DFT results

r²SCAN ΔSCF on r²SCAN+rVV10 geometries predicts that an O atom (bonded to H and C; donating an H bond to O) of intact adsorbed acetic acid on Mo(110), with half a layer of O in threefold hollows (2×1) (coverage 0.89 per nm²) has an E_B(O 1s) (E_F = 0, calibrated to one experimental line) of 533.47 eV. DFT-r2SCAN gives an In atom (neighbours O at 2.10, 2.11, 2.11, 2.15 and 2.23 Å; nearest metal Zn at 3.03 Å; 5.03 Å from the defect) at an O vacancy (charge +1; the missing O was bonded to 3 In and 1 Ga; nearest metals In at 1.8 Å, Ga at 2.0 Å, In at 2.5 Å, In at 2.6 Å and Zn at 3.2 Å) in low-density a-InGaZnO4 (ρ = 5.53 g/cm³) (remark: not checked against measurements; a learned potential made the glass; this method's Ga and In couplings were 30 to 70% too small in two measured radicals; the isotropic part lacks core polarization; this form is never the stable one in HSE06) an a_iso(¹¹⁵In) of 157 MHz, a principal hyperfine parameter A_ii of ¹¹⁵In (smallest in magnitude) of 153 MHz, a principal ¹¹⁵In hyperfine coupling constant of intermediate magnitude of 153 MHz and a ¹¹⁵In hyperfine coupling tensor principal component (largest in magnitude) of 163 MHz. HSE06-D3//r²SCAN+rVV10 predicts that TiCl4 adsorbed on bare NiO(100) (coverage 0.73 per nm², intact) (remark: not checked against measurements; no Hubbard U) has an E_slab+ads − E_slab − E_ads,free of -2.81 eV. HSE06 ΔSCF on r²SCAN geometries gives an O atom (neighbours Ga at 1.84 Å (which has 4 O), Zn at 1.87 Å (4 O), Zn at 1.99 Å (4 O); 2.63 Å from the defect) at an O vacancy (charge +2; the missing O was bonded to 1 Ga and 2 Zn; nearest metals Zn at 2.1 Å, Ga at 2.5 Å, Zn at 2.5 Å, Ga at 2.6 Å and Ga at 3.7 Å) in a-Ga-Zn-O (cation ratio Ga:Zn = 1:2) (remark: not checked against measurements; a learned potential made the glass; without the cell's charged background, about 0.2 eV higher per unit of positive charge) an O 1s chemical shift in binding energy, referenced to the average of all O sites in the defect-free film of 0.26 eV. r²SCAN-D4/SMD//B3LYP-D4 gives the aqueous cleavage of the Ge-H bond of GeH(GeH3)2-H (a cluster model of germanium) by HF2⁻ (no further explicit waters, etchant at 1 mol/L, direct path with no adduct) (remark: this method missed its lab check; with so few waters the separated reactants lie too high, so the etchant seems too reactive) a G_rel of the reactant complex (RC) at 25 °C, with the infinitely separated reactants set to zero of 23.6 kJ mol⁻¹, a free energy barrier measured from the isolated reactants at 25 °C for forming Ge–F and breaking Ge–H with H transfer of 111.3 kJ mol⁻¹ and a ΔG of the product complex vs. separated reactants (25 °C) of 18.5 kJ mol⁻¹. transition-state theory on r²SCAN+rVV10 gives one HCl molecule in OSG (SiCOH) with one methyl group per Si atom (modeled as Si22C22O33H66) (at one cell's bottleneck, centred 1.46 Å from the nearest atom of the undisturbed glass, closest contact H to H 2.29 Å) (remark: not checked against measurements; the glass is a bond-switching model; may hold only below about 10^5 Pa; the top is approximate, as no saddle converged; uncertain by an order of magnitude or more; a real film may be far more permeable) a log10 of that cell's dilute-gas permeability in mol/(m s Pa) at 25 °C of -15.9. HSE06 at r²SCAN's lattice gives the Ga_{Si}-C_{O} associate in alpha-quartz SiO2 (charge -1, C1 symmetry, local vibrational mode: the only one, mainly a stretch of Si-C, in a phonon gap) (remark: its lab check passed, but had no case like this) a mode frequency (harmonic) of 1046 cm-1. ωB97M-V/SMD//B3LYP-D4 predicts that the aqueous cleavage of the Ge-Sn bond of GeF3-SnH3 (a cluster model of GeSn) by water (3 further explicit waters, in pure water, associative path) (remark: this method missed its lab check) has an electronic energy of the reactant complex relative to the isolated reactants of -23.8 kJ mol⁻¹, an electronic energy of the first transition state relative to the separated reactants (2 Ge-O bonds form) of -10.3 kJ/mol, a ΔE_elec of the first intermediate (adduct) vs. separated reactants of -15.3 kJ mol⁻¹, an E_elec of transition state TS2 (Ge–Sn cleavage with 2-fold H transfer) relative to the sum of the isolated reactant energies of 121.5 kJ mol⁻¹, an electronic energy change from the isolated reactants to the second intermediate (bond cleaved, center bearing a new group) of 111.6 kJ mol⁻¹ and an electronic energy of the third saddle point (H transfer) relative to the separated-reactant limit of 128.4 kJ mol⁻¹. PBE0-D3(BJ)//ωB97X-D3(BJ) predicts that the gas-phase reaction MoOCl4 + Si(NH2)(OSiH3)3 → MoO(NHSi(OSiH3)3)Cl3 + HCl (second reactant: a molecular model of an amino group on oxide; surface modeled: silicon oxynitride) (remark: not checked against measurements) has an enthalpy of activation at 298 K (singlet pathway, from separated reactants) of 9.9 kJ mol⁻¹. r²SCAN+rVV10 predicts that tetragonal (P42/nmc) ZrO2 with S on 6.25% of the anion sites (stress-free, Zr32O60S4 cell) (remark: the tetragonal cell is distorted, and is tetragonal only on average) has an effective coordination number of Zr of 6.2, an average bond length l_av of Zr of 2.149 angstrom, an effective coordination number of O of 3.2, an average bond length l_av of O of 2.146 angstrom, an effective coordination number of S of 4.1 and an average bond length l_av of S of 2.555 angstrom. B3LYP-D4/C-PCM predicts that the silicon nitride wet-etch step in which water, aided by H2SO4, cleaves the Si-N bond of the model cluster Si(NH2)2(OH)-NHSiH3 in aqueous solution (3 further explicit waters, etchant at 1 mol/L, its parts already together, associative path) (remark: this method missed its lab check; probably overstates the barrier, as another protonated group would leave first; ωB97M-V's Si-N barriers are far below those from measured etch rates) has a Gibbs free energy increase at 25 °C between the two points that define the ωB97M-V barrier of 31.7 kJ mol⁻¹. HSE06 on r²SCAN+rVV10 geometries gives wurtzite GaN with Y on 8.33% of the cation sites ((0001) film at -2% biaxial strain, one quasi-random Ga44Y4N48 cell, uniform polarization reversal through the layered hexagonal structure) a calculated E_g (at the transition state) of 3.04 eV. ωB97X-D3(BJ) predicts that the pre-reactive complex for HN(CH3)2 + cyclo-(OSiH2OSiH2) → CH3N(CH3)SiH2OSiH2OH (gas phase) (singlet; second reactant: a molecular model of a siloxane ring of two Si; surface modeled: silica) has an entropy relative to the separated reactants at 298 K and 1 bar of -156.0 J/(mol K) and a Hirshfeld group charge Q of the atoms originating from the first reactant of 0.31 e. HSE06 band edges on the r²SCAN+rVV10 line-up predicts that a Pca2_1 HfO2(001) ferroelectric capacitor with CoAl(110) top and bottom electrodes in short circuit (8 cation planes thick, CsCl-type CoAl strained to fit the film, abrupt single-domain model, polarization counted from cubic fluorite) (remark: this method missed its lab check; the electrode is strained by up to 7.3%) has an electron Schottky barrier height with polarization pointing away from the interface of 2.16 eV, an electron barrier Φ_e at the interface with positive bound polarization charge of 3.10 eV, a p-type SBH (polarization away from the interface) of 4.05 eV and an E_F − E_V at the interface that the polarisation points towards of 3.11 eV. DFT-r2SCAN predicts that tetragonal (P42/nmc) HfO2:Gd with Gd at a cation-site fraction of 6.25% and compensating V_O at an O-site fraction of 1.56% (clamped to the polar phase's (111) plane at -1% biaxial strain, in its own lowest orientation, one quasi-random Hf30Gd2O63 cell) (remark: not checked against measurements; the tetragonal cell is distorted, and is tetragonal only on average; 4f levels left out) has a calculated E_g (counting any defect levels) of 4.80 eV. DFT-HSE06 gives the point defect W_{Hf} in monoclinic HfZrO4 (Pc, #7) (net spin 1 μB at charge +1 and 2 μB at charge 0) (remark: the host also self-traps holes; such values missed their lab check) a luminescence band width at 0 K for capture of a hole by the defect with charge 0 of 0.54 eV. DFT-HSE06 gives the point defect Co_{Hf} in monoclinic HfO2 (net spin 4 μB at charge +1 and 5 μB at charge 0, in a metastable form at charge +1) (remark: the same atoms are lower as another defect; may be a broken-symmetry spin state; the host also self-traps holes; from an extrapolated curve; such barriers missed their lab check, and real ones can be far lower) a classical barrier for hole capture at charge state 0 (configuration-coordinate diagram) of 0.12 eV and a Marcus activation energy for hole capture by the defect in charge state 0 of 0.14 eV. PBE0-D3(BJ)//ωB97X-D3(BJ) predicts that gaseous AlMe3(SMe2) (name: (dimethyl sulfide)trimethylaluminium) (remark: not checked against measurements) has a vertical ionization energy of 8.68 eV, an IP_ad of 7.79 eV, an adiabatic EA with the anion optimized to a complex of weakly interacting fragments of 0.26 eV and a negative-ion vertical detachment energy (ion made up of loosely held fragments) of 3.39 eV. harmonic transition-state theory on rev-vdW-DF2 predicts that the reaction Ru(OH)* → Ru* + OH* on Ru/Si-terminated CsCl-type RuSi(110) (remark: this method missed its lab check on barriers; the surface itself rearranges) has a log10 of the forward rate constant in s⁻¹ at 200 °C of 3.8, a log10 of the forward rate constant in s⁻¹ at 300 °C of 5.3, a log10 of the forward rate constant in s⁻¹ at 400 °C of 6.3 and a log10 of the backward rate constant in site⁻¹ s⁻¹ at 300 °C and unit coverages of 8.7. RPBE//rev-vdW-DF2 gives the reaction CH3O* → CH3* + O* on Co(0001) (remark: not checked against measurements) a reaction energy with each species adsorbed separately of -0.25 eV. LAK on r²SCAN geometries gives As-substituted Si3Ge (P-4m2, 12.5% of the Ge sublattice, dopant concentration 1.5×10²¹ cm⁻³) (ordered alloy, periodic array of neutral dopants, at the undoped r2SCAN lattice, no spin-orbit coupling) (remark: the same calculation in HSE06 missed its lab check; the sampled k-points may miss some valleys) an optical mass m_opt with the donors replaced by host atoms and jellium at the same free-electron count of 0.473 mₑ and an intraband plasma frequency of the pure host at equal electron doping with a homogeneous neutralizing background of 2.10 eV. optB88-vdW//rev-vdW-DF2 gives the surface reaction RhCl(PF3)2_ads → Rh(PF3)2_ads + Cl_ads on Rh(111) with 3.8 × 10¹⁴ cm⁻² of preadsorbed NH (1.57 nm² cell) (remark: the same calculation in rev-vdW-DF2 missed its lab check on clean surfaces' barriers) a TS energy vs. gas-phase reactant of -3.02 eV and a ΔE_a,app (covered − clean), with gas-phase reference states of 0.31 eV. r²SCAN-D4//ωB97X-D3(BJ) predicts that the gas-phase dissociative ionization e⁻ + SnCl4(PMe3) → SnCl3(PMe3)⁺ + Cl + 2 e⁻ (remark: not checked against measurements) has a 0 K thermochemical limit for the reaction of 9.65 eV. LAK on r²SCAN geometries gives an O atom (bonded to 3 In and 1 Ga; 3.43 Å from the defect) at interstitial H (charge +1; as a hydroxyl; nearest metals Ga at 2.4 Å, In at 2.6 Å, Ga at 2.9 Å, In at 3.0 Å and In at 3.2 Å) in a-In-Ga-O (cation ratio In:Ga = 1:1) (remark: such values missed their lab check; a learned potential made the glass) a ¹⁷O QCC (C_Q) of 3.20 MHz.